Calculated properties

| crystal | space group | method | remark | ΔH_mix relative to CaGe2 (P-3m1) and CaSi2 (P-3m1) [meV/atom] |
|---|---|---|---|---|
| CaSiGe | P3m1 | PBEsol | doubtful: it includes the strain energy of another functional's geometry | 15.08 |